Simulation summary

| Compound | Space group | Case | Functional | Remark | Result |
|---|---|---|---|---|---|
| RuO2 | P42/mnm, tetragonal | bound H–vacancy pair, with the vacancy on the Ru site,, hydrogen with 1 O in its first coordination shell | PBEsol on rescaled r2SCAN geometries | not checked against measurements; run without spin, though r2SCAN would give the crystal moments; it has a very soft mode at the vacancy, so its vibrations are rough | zero-point-corrected vacancy binding energy E_bind of interstitial H (ZPE from r2SCAN, positive when binding is favorable) 1.27 eV |
| RhAl | Pm-3m, cubic | bound H–vacancy pair, with the vacancy on the Rh site,, H coordinated by 1 Rh and 4 Al | PBEsol on rescaled r2SCAN geometries | not checked against measurements | ZPE-uncorrected E_bind(H_i–vacancy) with attraction taken as positive 0.81 eV; zero-point-corrected vacancy binding energy E_bind of interstitial H (ZPE from r2SCAN, positive when binding is favorable) 0.79 eV |